formula  space group  case  theory  remark  result
Co(tmeda)Cl2 adsorbed on Si-terminated CoSi2(111)  -  tmeda: tetramethylethylenediamine  RPBE//rev-vdW-DF2  the same calculation in rev-vdW-DF2 missed its lab check; some starts fell apart, so it may be short-lived  Ead (negative = bound) -0.34 eV; ΔEf (vs. Co(s), CH4(g), NH3(g), HCl(g), H2(g)) 6.33 eV
pair of neutral He and Au atoms in vacuum  -  lowest-energy state found, zero impact parameter, as a function of c.m. collision energy  scalar-relativistic LDA  not checked against measurements  closest-approach distance at 1 eV 1.607 Å; closest-approach distance at 3 eV 1.367 Å; closest-approach distance at 10 eV 1.124 Å; closest-approach distance at 30 eV 0.904 Å; closest-approach distance at 100 eV 0.670 Å; closest-approach distance at 300 eV 0.4796 Å
the aqueous equilibrium [Zn(C2H7O7P2)(H2O)4]⁺ ⇌ [Zn(C2H6O7P2)(H2O)4] + H⁺  -  ligand, in any protonation state: 1-hydroxyethane-1,1-diphosphonate  PBE0-D3(BJ)/SMD//B3LYP-D4 with 12 explicit outer waters  the same calculation in ωB97M-V/SMD missed its lab check; the method's mean absolute error on like measurements is 2.2 log units  pK_a at 25 °C 1.8
ZB indium(III) phosphide  -  Au(In) defect, charge state -2, free-carrier scattering neglected, defect concentration 1 × 10²⁰ cm⁻³  HSE06 (partly with r2SCAN force constants) + T-matrix and Boltzmann transport  the same calculation in r2SCAN missed its lab check on dopants that give free carriers; the defect's scattering is probably a little low  mean phonon-defect scattering rate at 0.5 THz (force-constant perturbation only) 0.015 ns⁻¹; mean phonon-defect scattering rate at 1 THz (force-constant perturbation only) 0.61 ns⁻¹; mean phonon-defect scattering rate at 1.5 THz (force-constant perturbation only) 67 ns⁻¹; mean phonon-defect scattering rate at 2 THz (force-constant perturbation only) 40 ns⁻¹; mean phonon-defect scattering rate at 3 THz (force-constant perturbation only) 44 ns⁻¹
SiHCl3/O-terminated TiN(111), O filling the next N layer, one in three O bearing H  -  molecular adsorbate, areal density 1.08 nm⁻²  r2SCAN+rVV10  an idealized termination  substrate deformation energy E_def,sub 0.00 eV; energy cost of distorting the adsorbate from its free geometry to its adsorbed geometry 0.00 eV; adsorbate-slab interaction energy, excluding deformation energies -0.51 eV; nonlocal dispersion contribution to the adsorption energy -0.34 eV; zero-point energy change upon adsorption (ΔZPE) 0.01 eV; largest harmonic wavenumber of the adsorbed species 2295 cm^-1
clean Ru(0001) vs. SiOCH modelled as methylated a-SiO2 with 2.8 Si-CH3/nm² and 1.4 OH/nm²  -  initial uptake of bis(cyclopentadienyl)ruthenium after the inhibitor aniline (100 Pa; a layer with a one-molecule gap in each cell wherever it stays), 10 Pa precursor partial pressure  transition-state theory on rev-vdW-DF2//r2SCAN+rVV10 (no better than guessing on published processes)  this method missed its lab check on sticking probabilities; first steps on ideal surfaces, not a film's selectivity; one patch of a glass that a learned potential made; the slab may have a lower form; this approach missed its lab check on selectivity; uptake on Ru(0001) may be too high; uptake on SiOCH is rough  decadic logarithm of the uptake rate ratio r(Ru(0001))/r(SiOCH) at 150 °C 22.7; decadic logarithm of the uptake rate ratio r(Ru(0001))/r(SiOCH) at 250 °C 18.3; decadic logarithm of the uptake rate ratio r(Ru(0001))/r(SiOCH) at 350 °C 15.5
CH3O* → HCHO* + H* on C49 TiSi2(021) (Si-terminated, a < c < b setting)  -  -  harmonic transition-state theory on RPBE//rev-vdW-DF2  the surface itself rearranges  log10 of the site-normalized backward rate constant in s⁻¹ at unit coverages, 300 °C 1.9
reaction 1/2 [RhCl(CO)2]2(g) + 3/2 H2O2(g) → Rh(s) + 2 CO2(g) + HCl(g) + H2O(g)  -  -  ωB97M-V with measured sublimation enthalpies  this method missed its lab check  heat of reaction at 298 K (ΔH) -5.67 eV
gaseous GeF2(OH)  -  name: difluoro(hydroxo)germanium  PBE0-D3(BJ)//ωB97X-D3(BJ)  not checked against measurements  vertical ionization energy 10.54 eV; adiabatic ionization potential 9.26 eV; EA (vertical) 2.35 eV; electron affinity E(optimized neutral) − E(optimized anion) 3.21 eV; anion vertical detachment energy 3.97 eV
4H-carborundum  P6_3mc  nearest-neighbor N(C)–P(C) pair, 4H polytype, charge +1, spin 1/2, on the hexagonal site of C and the hexagonal site of C, about C1 symmetry, nucleus: P with 4 Si at 2.15 to 2.20 Å, part of the defect, 2.2 Å from the atom with the most spin  PBEsol on HSE06 geometries  sensitive to the k-mesh; the isotropic part lacks core polarization; in a test radical the isotropic part was over 25% off the all-electron value  isotropic ³¹P hyperfine coupling constant 115 MHz; ³¹P dipolar HFC A_dip (A∥ = A_iso + 2A_dip) 3.18 MHz
non-crystalline SiCN hydrogenated to 21 at.% H (cell formula Si46N32C26H28)  -  reaction Si-N + HF → Si-F + H-N of one molecule with one Si-N bond, for one 1.81 Å bond between the attacked Si (bound to 2 N, 2 C) and the leaving N (bound to 3 Si, at 95° and 130° to the bond), selected for a low-energy transition state  rev-vdW-DF2 on r2SCAN+rVV10 geometries  the same calculation in r2SCAN+rVV10 missed its lab check on reaction energies; the glass is a bond-switching model; this glass's gap and easiest reactions may be those of defects  overall reaction energy from the free gas molecule and guest-free glass to the product (negative if downhill) -0.90 eV
MoN(0001)/w-GaN(0001)/MoN(0001) junction in short circuit with N termination of both electrodes  -  8 cation layers thick, NiAs-type MoN strained to match the film, abrupt interfaces, single domain  LDA on r2SCAN+rVV10 geometries  the same calculation in HSE06 missed its lab check; an electrode reconstructed; carriers spilled into the film in r2SCAN+rVV10, so barriers and fields reflect a pinned band edge, not the interface; in GaN, electron barriers came out too high and hole barriers too low  n-type Schottky barrier with polarisation pointing away from the interface -0.79 eV; n-type Schottky barrier with polarisation pointing towards the interface 1.38 eV; Φp (P pointing away from the interface) 2.70 eV; Schottky barrier for holes ΦBp (P toward the contact) 0.53 eV